When Mn2Ni3Ir3 (space group Pmmm) is calculated with r²SCAN, the field gradient's asymmetry (Mn) is 0.17.

We ran r²SCAN on MoRh2Pt6 (space group P4_2/mnm, No. 136) and found that its field gradient's asymmetry (Mo) is 0.13.

When AgAuF4 (space group Fddd, No. 70) is calculated with r²SCAN, the field gradient's asymmetry (Ag) is 0.05, the field gradient Vzz (Au) is -28.1 ×10²¹ V/m², the field gradient's asymmetry (Au) is 0.27, the quadrupole coupling size (Au) is 371 MHz and the highest NQR line (Au) is 188 MHz.

We ran r²SCAN on LaPd2PtGe (space group I4mm, No. 107) and found that its field gradient's asymmetry (Pd) is 0.25.

When Ca3IrAl3Ge2 (space group P-62m, No. 189) is calculated with r²SCAN, the field gradient's asymmetry (Ca) is 0.14, the field gradient Vzz (Ir) is -15.4 ×10²¹ V/m² and the field gradient's asymmetry (Ir) is 0.00.

When FePt6In (space group P4/mmm, No. 123) is calculated with r²SCAN, the field gradient's asymmetry (Fe) is 0.18.

We ran r²SCAN on MoRuRhIr (space group Pmmm, No. 47) and found that its field gradient's asymmetry (Mo) is 0.72.

When Fe2Ni6Pt (space group C2/m) is calculated with r²SCAN, the field gradient's asymmetry (Fe) is 0.07, the field gradient Vzz (Pt) is 5.03 ×10²¹ V/m² and the field gradient's asymmetry (Pt) is 0.65.

We ran r²SCAN on MoPd4Au (space group Pmmm) and found that its field gradient's asymmetry (Mo) is 0.15, its field gradient Vzz (Au) is 2.45 ×10²¹ V/m² and its field gradient's asymmetry (Au) is 0.10.

When La5RhIr2 (space group Cmcm, No. 63) is calculated with r²SCAN, the field gradient's asymmetry (Rh) is 0.16, the field gradient Vzz (Ir) is -8.10 ×10²¹ V/m², the field gradient's asymmetry (Ir) is 0.14, the quadrupole coupling size (Ir) is 160 MHz and the highest NQR line (Ir) is 80.2 MHz.

When Mn2CuAu9 (space group P4/mmm, No. 123) is calculated with r²SCAN, the field gradient's asymmetry (Mn) is 0.18.

When AgAuCl6 (space group C2/m, No. 12) is calculated with r2SCAN+rVV10, the field gradient's asymmetry (Ag) is 0.17, the field gradient Vzz (Au) is 2.23 ×10²¹ V/m², the field gradient's asymmetry (Au) is 0.55, the quadrupole coupling size (Au) is 29.6 MHz and the highest NQR line (Au) is 15.5 MHz.

We ran r²SCAN on Ba8RhPt2Ag (space group P2/m, No. 10) and found that its field gradient's asymmetry (Rh) is 0.09, its field gradient Vzz (Pt) is -5.66 ×10²¹ V/m² and its field gradient's asymmetry (Pt) is 0.79.

We ran r²SCAN on AcIrH4 (space group C2/c) and found that its field gradient's asymmetry (Ac) is 0.35, its field gradient Vzz (Ir) is 81.6 ×10²¹ V/m², its field gradient's asymmetry (Ir) is 0.05, its quadrupole coupling size (Ir) is 1610 MHz and its highest NQR line (Ir) is 805 MHz.

We ran r²SCAN on Ca2FeIr2 (space group Immm) and found that its field gradient's asymmetry (Fe) is 0.21.

We ran r²SCAN on Y3GaN (space group Cmcm, No. 63) and found that its field gradient's asymmetry (Ga) is 0.23 and its field gradient's asymmetry (N) is 0.69.

When LaCeOs2P2O2 (space group P4mm, No. 99) is calculated with r²SCAN, the field gradient's asymmetry (La) is 0.45, the field gradient Vzz (Os) is 24.0 ×10²¹ V/m² and the field gradient's asymmetry (Os) is 0.01.

We ran r²SCAN on MnNi4Ir (space group Cmmm, No. 65) and found that its field gradient's asymmetry (Mn) is 0.12, its field gradient Vzz (Ir) is -7.39 ×10²¹ V/m² and its field gradient's asymmetry (Ir) is 0.48.

We ran r²SCAN on Ir5Pd (space group Cmmm, No. 65) and found that its field gradient's asymmetry (Pd) is 0.32.

When the 121Sb Mössbauer spectrum of BiSbTe (space group Pnma) is calculated with r2SCAN+rVV10, the field gradient's asymmetry (Sb) is 0.09.

We ran r²SCAN on Ba4TiIr2O10 (space group Cmc2_1, No. 36) and found that its field gradient's asymmetry (Ti) is 0.16.

When TiV2Ir (space group P4_2/mmc, No. 131) is calculated with r²SCAN, the field gradient's asymmetry (V) is 0.34.

When Hf2Ni2Ir (space group P4/mbm) is calculated with r²SCAN, the field gradient's asymmetry (Hf) is 0.48 and the highest NQR line (Hf) is 43.6 MHz.

We ran r²SCAN on VCu5Au6 (space group Immm, No. 71) and found that its field gradient's asymmetry (V) is 0.63.

We ran r²SCAN on WFe3Ir4 (space group C2/m, No. 12) and found that its field gradient's asymmetry (W) is 0.47.

When KAg2IrF8 (space group P2/m, No. 10) is calculated with r²SCAN, the field gradient's asymmetry (Ag) is 0.02.

When TaRu2Au (space group P4/mmm, No. 123) is calculated with r²SCAN, the field gradient's asymmetry (Ru) is 0.17.

When La4Cu (space group I4/m, No. 87) is calculated with r²SCAN, the field gradient's asymmetry (Cu) is 0.00.

When Ta3IrAl2C (space group Fd-3m, No. 227) is calculated with r²SCAN, the field gradient's asymmetry (Ta) is 0.33, the field gradient Vzz (Ir) is -10.2 ×10²¹ V/m² and the field gradient's asymmetry (Ir) is 0.00.

We ran r²SCAN on Pt2RhSi (space group Fmmm) and found that its field gradient's asymmetry (Rh) is 0.05.

When LaY2Mg3RhIr2 (space group Amm2) is calculated with r²SCAN, the field gradient's asymmetry (La) is 0.59.

We ran r²SCAN on RhPt (space group Pmmn) and found that its field gradient's asymmetry (Rh) is 0.52, its field gradient Vzz (Pt) is -1.60 ×10²¹ V/m² and its field gradient's asymmetry (Pt) is 0.58.